Relaxed structures from a DFT study of Na on Cd's site at the Te core of the 30° Shockley partial in CdTe (F-43m)

They can include metastable forms and reference structures, such as a clean host or a free molecule. Learned potentials proposed many of the starting structures, and made any amorphous part.

The defect in the dipole's cell (Cd287NaTe288, charge +2, net moment 1 μB), relaxed in r2SCAN:
576
Lattice="24.8616 -22.7179 1.0841 23.4425 22.7179 -1.3517 0 0 18.5481" pbc="T T T"
Cd 33.174 11.853 -0.656
Cd 17.097 11.769 -0.561
Te 17.132 14.625 -0.554
Te 27.876 7.081 -0.454
Cd 22.49 7.999 -0.454
Cd 30.534 8.05 -0.526
Te 22.479 10.84 -0.491
Te 30.514 10.877 -0.546
Cd 25.154 11.796 -0.488
Te 25.178 14.635 -0.46
Cd 19.825 15.552 -0.473
Cd 27.85 15.607 -0.499
Cd 27.945 4.251 -0.359
Te 19.892 18.401 -0.389
Te 27.915 18.442 -0.412
Cd 22.587 19.364 -0.37
Te 22.864 -0.484 -0.055
Te 30.877 -0.504 -0.134
Cd 25.522 0.467 -0.108
Cd 33.489 0.515 -0.133
Cd 23.033 -3.316 0.101
Cd 31.106 -3.34 0.106
Te 20.367 -4.258 0.209
Te 36.628 -4.204 0.201
Cd 20.433 -7.091 0.275
Cd 36.605 -7.087 0.312
Cd 15.072 -3.337 0.332
Te 17.776 -8.06 0.472
Cd 12.407 -7.081 0.616
Cd 39.339 -3.387 0.608
Te 9.738 -8.045 0.745
Te 12.403 -4.27 0.704
Na 12.618 0.558 0.811
Cd 7.146 -3.284 0.868
Te 39.599 -0.51 0.916
Te 47.604 -0.51 0.852
Cd 44.956 0.457 0.917
Te 7.311 -0.453 1.032
Cd 4.654 0.489 1.092
Te 4.877 3.325 1.31
Cd 7.585 4.253 1.315
Cd 39.953 4.36 1.328
Te 7.653 7.106 1.418
Te 39.929 7.162 1.415
Te 13.045 3.415 1.479
Cd 10.341 8.05 1.489
Cd 37.237 0.75 1.567
Te 37.25 3.505 1.639
Cd 34.535 8.121 1.632
Cd 13.07 11.81 1.622
Cd 15.732 4.2 1.682
Te 15.775 7.059 1.71
Te 34.535 10.935 1.652
Te 31.896 7.113 1.788
Cd 18.453 7.993 1.81
Te 18.45 10.841 1.767
Te 26.497 10.853 1.83
Cd 21.134 11.776 1.827
Cd 29.165 11.821 1.774
Te 21.162 14.621 1.847
Te 29.183 14.654 1.811
Te 21.232 3.279 1.925
Cd 31.933 4.292 1.868
Te 23.843 7.059 1.873
Cd 26.513 8.018 1.861
Cd 23.843 15.575 1.861
Te 23.905 18.416 1.945
Cd 26.585 19.392 1.91
Te 29.305 3.293 1.964
Cd 23.91 4.222 1.966
Te 26.898 -0.501 2.196
Te 34.868 -0.501 2.199
Cd 21.435 0.458 2.224
Cd 29.542 0.473 2.176
Cd 24.402 -18.457 2.437
Te 24.407 -4.274 2.405
Te 32.498 -4.252 2.437
Cd 27.074 -3.334 2.383
Te 18.759 -0.49 2.351
Te 21.72 -19.433 2.517
Te 24.474 -15.621 2.53
Cd 27.156 -14.663 2.488
Te 27.179 -11.821 2.524
Cd 29.862 -10.883 2.522
Te 29.855 -8.034 2.492
Cd 24.475 -7.11 2.502
Cd 32.536 -7.11 2.534
Cd 35.191 -3.368 2.482
Cd 19.006 -3.317 2.517
Cd 19.183 -14.664 2.635
Te 35.236 -11.812 2.59
Cd 21.84 -10.884 2.585
Te 21.804 -8.054 2.57
Te 37.952 -8.038 2.647
Te 19.17 -11.846 2.694
Cd 40.653 -7.153 2.846
Cd 16.395 -7.032 2.756
Te 16.316 -4.188 2.769
Cd 13.777 -10.867 2.855
Te 13.752 -8.044 2.917
Te 40.709 -4.288 2.925
Cd 43.426 -3.374 3.016
Cd 8.407 -7.089 3.068
Cd 11.126 -3.276 3.073
Te 8.458 -4.261 3.173
Te 43.608 -0.526 3.227
Cd 40.996 0.503 3.239
Te 11.329 -0.477 3.281
Te 3.281 -0.484 3.382
Cd 0.627 0.471 3.446
Cd 8.698 0.484 3.363
Te 8.931 3.33 3.644
Te 41.189 3.306 3.629
Cd 11.631 4.323 3.711
Cd 38.587 8.096 3.744
Te 11.671 7.158 3.844
Te 35.898 7.205 3.94
Cd 35.854 4.409 3.97
Cd 14.389 7.989 4.006
Te 14.41 10.853 3.956
Cd 33.17 11.844 3.977
Te 17.129 3.21 4.102
Te 19.793 7.026 4.142
Cd 30.533 8.048 4.108
Te 22.471 10.825 4.147
Te 30.51 10.875 4.088
Cd 17.098 11.775 4.079
Cd 25.147 11.787 4.149
Te 17.132 14.63 4.086
Cd 27.846 15.6 4.134
Te 33.281 3.318 4.195
Cd 19.824 4.179 4.221
Te 27.875 7.08 4.179
Cd 22.473 7.981 4.185
Te 25.173 14.628 4.176
Cd 19.825 15.556 4.167
Te 27.901 18.436 4.221
Te 25.294 3.287 4.29
Cd 27.95 4.251 4.273
Te 19.891 18.404 4.251
Cd 22.585 19.366 4.272
Te 22.894 -0.504 4.491
Te 30.878 -0.503 4.513
Cd 25.546 0.465 4.488
Cd 33.492 0.515 4.51
Cd 28.399 -18.444 4.71
Te 28.434 -4.268 4.713
Cd 23.059 -3.333 4.716
Cd 31.11 -3.341 4.744
Te 25.712 -19.414 4.752
Cd 20.435 -18.456 4.848
Te 28.486 -15.604 4.803
Cd 31.174 -14.657 4.812
Te 31.211 -11.808 4.845
Cd 25.842 -10.886 4.846
Te 25.819 -8.045 4.823
Cd 28.497 -7.112 4.808
Te 20.401 -4.302 4.791
Te 36.627 -4.201 4.836
Cd 17.578 0.493 4.767
Te 20.478 -15.629 4.95
Cd 23.157 -14.668 4.856
Te 23.164 -11.833 4.902
Cd 33.896 -10.869 4.903
Te 33.913 -8.01 4.863
Cd 20.459 -7.136 4.893
Cd 36.604 -7.084 4.95
Cd 17.811 -10.913 5
Te 17.789 -8.087 4.998
Te 15.121 -11.806 5.161
Cd 15.063 -3.487 5.225
Cd 39.339 -3.387 5.243
Cd 12.408 -7.161 5.256
Te 9.725 -8.052 5.383
Te 12.392 -4.335 5.373
Cd 7.127 -3.292 5.489
Te 39.602 -0.51 5.55
Te 47.606 -0.509 5.497
Te 7.241 -0.454 5.624
Cd 44.955 0.451 5.559
Cd 4.59 0.504 5.706
Cd 12.351 0.541 5.656
Te 4.86 3.332 5.948
Cd 7.561 4.279 5.938
Te 15.002 -0.649 6.002
Cd 39.957 4.364 5.962
Te 39.931 7.166 6.048
Te 12.961 3.298 6.055
Te 7.636 7.124 6.057
Cd 37.243 0.755 6.201
Cd 10.32 8.069 6.157
Te 37.253 3.51 6.274
Te 15.724 6.991 6.344
Cd 34.528 8.106 6.269
Te 34.519 10.92 6.289
Cd 13.067 11.812 6.263
Cd 15.706 4.125 6.366
Te 31.887 7.106 6.425
Cd 18.41 7.952 6.443
Te 18.433 10.807 6.401
Cd 29.166 11.815 6.413
Te 29.171 14.647 6.449
Cd 31.927 4.285 6.505
Te 23.852 7.073 6.509
Cd 26.524 8.022 6.497
Te 26.497 10.855 6.467
Cd 21.117 11.757 6.461
Te 21.157 14.606 6.483
Cd 23.838 15.569 6.498
Te 21.265 3.286 6.553
Te 29.298 3.29 6.601
Cd 23.938 4.243 6.595
Te 23.906 18.412 6.584
Cd 26.586 19.395 6.551
Te 26.865 -0.495 6.836
Te 34.877 -0.5 6.837
Cd 21.686 0.493 6.832
Cd 29.516 0.467 6.813
Te 19.064 -0.56 6.923
Te 24.398 -4.269 7.046
Cd 27.069 -3.327 7.02
Cd 24.4 -18.458 7.078
Cd 27.155 -14.664 7.126
Te 29.858 -8.036 7.131
Cd 24.471 -7.107 7.139
Te 32.501 -4.25 7.076
Cd 19.124 -3.398 7.139
Cd 35.195 -3.368 7.121
Te 21.72 -19.439 7.157
Te 24.474 -15.623 7.169
Te 27.181 -11.823 7.163
Te 35.229 -11.8 7.24
Cd 21.83 -10.884 7.223
Cd 29.863 -10.884 7.164
Te 21.797 -8.051 7.216
Cd 32.538 -7.108 7.174
Cd 19.178 -14.634 7.271
Te 19.149 -11.813 7.329
Te 37.948 -8.038 7.286
Cd 16.47 -7.33 7.375
Te 16.531 -4.503 7.379
Cd 13.762 -10.909 7.497
Cd 40.649 -7.153 7.485
Te 13.755 -8.088 7.562
Te 40.704 -4.289 7.563
Cd 8.394 -7.108 7.71
Cd 11.079 -3.356 7.694
Cd 43.419 -3.374 7.655
Te 8.41 -4.279 7.805
Te 11.054 -0.512 7.906
Te 43.6 -0.527 7.866
Cd 40.989 0.504 7.876
Te 3.295 -0.481 8.036
Cd 8.438 0.548 7.986
Cd 0.637 0.468 8.092
Te 8.887 3.345 8.28
Te 41.185 3.307 8.267
Cd 11.612 4.248 8.364
Cd 38.591 8.086 8.383
Te 11.67 7.091 8.469
Cd 35.856 4.406 8.607
Te 35.899 7.202 8.577
Te 14.403 10.83 8.591
Cd 33.175 11.85 8.619
Te 17.199 3.241 8.714
Cd 14.38 7.967 8.65
Cd 30.535 8.051 8.748
Te 30.514 10.879 8.727
Cd 17.092 11.758 8.714
Te 17.127 14.616 8.72
Te 15.094 -0.684 8.806
Te 33.282 3.318 8.83
Te 19.801 7.053 8.773
Te 27.877 7.082 8.819
Cd 22.485 7.995 8.823
Te 22.472 10.835 8.784
Cd 25.149 11.791 8.787
Te 25.172 14.63 8.815
Cd 19.82 15.546 8.801
Cd 27.845 15.597 8.777
Te 25.293 3.289 8.93
Cd 19.883 4.219 8.853
Cd 27.95 4.253 8.912
Te 19.885 18.396 8.886
Te 27.9 18.434 8.862
Cd 22.578 19.362 8.906
Te 30.879 -0.504 9.14
Cd 33.492 0.515 9.141
Te 22.89 -0.493 9.206
Cd 17.716 0.487 9.158
Cd 25.546 0.468 9.161
Te 28.433 -4.267 9.346
Te 25.708 -19.415 9.394
Cd 28.392 -18.441 9.356
Te 28.477 -15.602 9.448
Cd 28.496 -7.111 9.443
Cd 23.078 -3.325 9.372
Cd 31.108 -3.34 9.381
Cd 20.431 -18.457 9.481
Cd 23.155 -14.669 9.493
Cd 31.164 -14.658 9.464
Te 23.162 -11.834 9.536
Te 31.206 -11.809 9.49
Cd 25.839 -10.886 9.481
Te 25.819 -8.046 9.457
Te 33.91 -8.006 9.506
Cd 20.462 -7.129 9.546
Te 20.419 -4.292 9.487
Te 36.627 -4.202 9.478
Te 20.475 -15.629 9.576
Cd 33.888 -10.862 9.554
Cd 36.603 -7.085 9.591
Cd 15.103 -3.515 9.585
Cd 17.819 -10.919 9.68
Te 17.803 -8.095 9.731
Te 15.129 -11.817 9.8
Cd 12.415 -7.14 9.891
Cd 39.339 -3.386 9.884
Te 9.735 -8.043 10.018
Te 12.426 -4.307 9.974
Cd 12.54 0.549 10.035
Cd 7.127 -3.306 10.149
Te 47.591 -0.512 10.129
Te 39.601 -0.51 10.191
Cd 44.945 0.458 10.195
Te 7.244 -0.47 10.326
Cd 4.593 0.499 10.381
Te 4.858 3.328 10.59
Cd 7.556 4.271 10.615
Cd 39.953 4.358 10.603
Te 13.047 3.266 10.659
Te 7.638 7.115 10.7
Te 39.929 7.16 10.691
Cd 37.238 0.749 10.842
Cd 10.331 8.038 10.787
Te 37.249 3.504 10.913
Cd 34.535 8.117 10.904
Te 34.535 10.93 10.924
Cd 13.067 11.799 10.901
Cd 15.791 4.124 11.007
Te 15.736 6.987 10.979
Te 18.432 10.808 11.04
Cd 31.934 4.291 11.142
Te 23.846 7.062 11.146
Te 31.896 7.111 11.06
Cd 18.419 7.954 11.088
Cd 26.516 8.02 11.135
Te 26.499 10.855 11.103
Cd 21.115 11.758 11.101
Cd 29.167 11.823 11.05
Te 21.151 14.606 11.12
Te 29.188 14.657 11.085
Cd 23.832 15.565 11.136
Te 21.247 3.281 11.198
Te 29.305 3.294 11.237
Cd 23.926 4.225 11.239
Te 23.895 18.407 11.219
Cd 26.574 19.384 11.189
Te 26.902 -0.5 11.472
Te 34.868 -0.5 11.475
Cd 21.475 0.462 11.483
Cd 29.546 0.473 11.451
Te 18.802 -0.508 11.569
Cd 24.395 -18.454 11.718
Te 24.413 -4.275 11.694
Te 32.494 -4.247 11.716
Cd 27.08 -3.333 11.662
Te 21.714 -19.432 11.796
Te 24.466 -15.619 11.81
Cd 27.146 -14.659 11.77
Te 27.172 -11.818 11.804
Cd 29.855 -10.88 11.804
Te 29.85 -8.031 11.772
Cd 24.479 -7.111 11.779
Cd 32.53 -7.104 11.815
Cd 35.189 -3.367 11.759
Cd 19.038 -3.347 11.775
Cd 19.184 -14.67 11.912
Te 35.233 -11.826 11.871
Cd 21.841 -10.888 11.865
Te 21.809 -8.058 11.86
Te 37.949 -8.049 11.922
Te 19.171 -11.852 11.975
Cd 16.419 -7.085 12.012
Te 16.363 -4.245 12.003
Cd 13.782 -10.89 12.128
Cd 40.649 -7.16 12.121
Te 13.766 -8.068 12.189
Te 40.706 -4.295 12.2
Cd 43.422 -3.378 12.292
Cd 11.154 -3.315 12.341
Cd 8.414 -7.087 12.353
Te 8.472 -4.256 12.44
Te 11.381 -0.481 12.409
Te 43.605 -0.529 12.506
Cd 40.994 0.503 12.517
Cd 8.703 0.477 12.59
Te 3.252 -0.492 12.67
Cd 0.604 0.473 12.728
Te 8.937 3.308 12.907
Te 41.186 3.307 12.906
Cd 11.657 4.205 13.002
Cd 38.586 8.097 13.021
Te 11.691 7.061 13.088
Cd 35.853 4.408 13.244
Te 35.897 7.204 13.214
Te 14.406 10.822 13.228
Cd 14.392 7.957 13.296
Cd 33.169 11.838 13.251
Te 17.178 3.231 13.382
Te 19.797 7.042 13.416
Cd 30.534 8.045 13.381
Te 22.471 10.832 13.42
Te 30.509 10.871 13.361
Cd 17.091 11.76 13.354
Cd 25.148 11.79 13.423
Te 17.128 14.617 13.358
Te 25.173 14.629 13.448
Cd 19.821 15.548 13.441
Cd 27.846 15.599 13.408
Te 33.28 3.318 13.469
Cd 19.862 4.2 13.505
Cd 27.952 4.251 13.547
Te 27.877 7.08 13.452
Cd 22.478 7.991 13.459
Te 19.889 18.398 13.525
Te 27.907 18.434 13.49
Cd 22.584 19.361 13.548
Te 25.297 3.289 13.567
Te 22.893 -0.498 13.768
Te 30.875 -0.501 13.792
Cd 25.544 0.466 13.763
Cd 33.49 0.515 13.786
Cd 17.514 0.454 13.929
Te 25.707 -19.415 14.029
Cd 28.394 -18.443 14
Te 28.43 -4.265 13.997
Cd 23.042 -3.328 13.994
Cd 31.105 -3.337 14.024
Cd 20.431 -18.453 14.127
Te 28.478 -15.603 14.082
Cd 23.152 -14.664 14.138
Cd 31.165 -14.658 14.103
Te 31.208 -11.81 14.122
Cd 25.836 -10.881 14.127
Te 25.814 -8.041 14.107
Te 33.912 -8.013 14.137
Cd 28.491 -7.109 14.088
Te 20.383 -4.285 14.088
Te 36.626 -4.204 14.111
Te 20.474 -15.626 14.232
Te 23.158 -11.829 14.187
Cd 33.893 -10.871 14.18
Cd 20.45 -7.117 14.171
Cd 36.603 -7.087 14.223
Cd 17.81 -10.91 14.28
Te 17.789 -8.088 14.284
Te 15.121 -11.806 14.443
Cd 15.08 -3.446 14.437
Cd 12.414 -7.177 14.528
Cd 39.338 -3.389 14.518
Te 12.418 -4.363 14.618
Te 9.727 -8.061 14.659
Cd 7.138 -3.294 14.772
Te 15.092 -0.67 14.814
Te 39.599 -0.512 14.826
Te 47.602 -0.513 14.783
Cd 44.953 0.449 14.838
Te 7.259 -0.46 14.856
Cd 12.514 0.488 14.857
Cd 4.611 0.5 14.965
Te 4.882 3.327 15.218
Cd 7.596 4.252 15.245
Cd 39.956 4.368 15.239
Te 12.999 3.274 15.341
Te 7.651 7.103 15.324
Te 39.929 7.17 15.327
Cd 10.344 8.032 15.399
Cd 37.242 0.757 15.477
Te 37.252 3.511 15.55
Cd 34.528 8.107 15.544
Cd 13.067 11.803 15.532
Te 15.735 6.979 15.626
Te 34.52 10.919 15.563
Cd 15.741 4.1 15.671
Te 31.887 7.105 15.7
Cd 18.411 7.955 15.725
Te 18.436 10.811 15.676
Te 26.496 10.854 15.74
Cd 21.119 11.761 15.737
Cd 29.165 11.809 15.687
Te 29.164 14.638 15.722
Te 21.273 3.29 15.836
Cd 31.925 4.284 15.781
Te 23.855 7.076 15.78
Cd 26.526 8.022 15.771
Te 21.16 14.609 15.757
Cd 23.841 15.572 15.772
Cd 26.599 19.396 15.823
Te 29.295 3.29 15.877
Cd 23.937 4.245 15.873
Te 23.916 18.414 15.856
Te 26.854 -0.491 16.117
Te 34.876 -0.5 16.111
Cd 21.649 0.481 16.109
Cd 29.506 0.467 16.09
Te 19.035 -0.512 16.16
Te 24.379 -4.259 16.33
Cd 27.052 -3.324 16.299
Te 21.72 -19.441 16.432
Cd 24.399 -18.459 16.357
Te 24.474 -15.623 16.446
Cd 27.154 -14.664 16.408
Te 27.181 -11.823 16.439
Cd 29.862 -10.884 16.441
Te 29.857 -8.036 16.406
Cd 24.456 -7.096 16.419
Cd 32.537 -7.108 16.448
Te 32.501 -4.251 16.351
Cd 35.195 -3.368 16.395
Cd 19.038 -3.333 16.411
Te 35.237 -11.829 16.497
Cd 21.821 -10.867 16.504
Te 21.781 -8.034 16.502
Cd 19.174 -14.622 16.553
Te 19.141 -11.801 16.616
Te 37.949 -8.045 16.556
Cd 16.463 -7.27 16.649
Te 16.47 -4.469 16.662
Cd 13.758 -10.89 16.776
Te 13.753 -8.076 16.846
Cd 40.649 -7.157 16.757
Te 40.705 -4.292 16.835
Cd 43.42 -3.377 16.928
Cd 11.073 -3.347 16.918
Cd 8.387 -7.12 16.988
Te 11.13 -0.567 17.023
Te 8.407 -4.301 17.078
Te 43.598 -0.529 17.143
Cd 8.57 0.481 17.204
Cd 40.989 0.504 17.151
Te 3.322 -0.481 17.305
Cd 0.661 0.465 17.365
Te 41.186 3.307 17.541
Te 8.941 3.31 17.555
Cd 11.673 4.243 17.693
Te 11.683 7.104 17.725
Cd 38.588 8.098 17.659
Cd 35.855 4.409 17.882
Te 35.899 7.205 17.852
Cd 14.389 7.978 17.925
Te 14.409 10.843 17.862
Te 17.201 3.222 18.015
Te 19.812 7.057 18.047
Te 33.282 3.319 18.105
Cd 19.856 4.215 18.123
Te 15.06 -0.656 18.154
Te 25.288 3.29 18.209
Cd 17.596 0.392 18.425
Cd 28.409 -18.45 18.626
Te 28.43 -4.266 18.617
Te 25.721 -19.418 18.664
Te 28.491 -15.608 18.717
Cd 31.182 -14.668 18.731
Te 25.816 -8.044 18.728
Cd 28.493 -7.11 18.717
Cd 20.431 -18.455 18.755
Te 20.476 -15.627 18.85
Cd 23.154 -14.666 18.768
Te 23.161 -11.832 18.807
Te 31.214 -11.817 18.757
Cd 25.838 -10.883 18.755
Cd 33.898 -10.874 18.809
Te 33.914 -8.015 18.772
Cd 17.808 -10.884 18.962
Te 15.125 -11.805 19.079
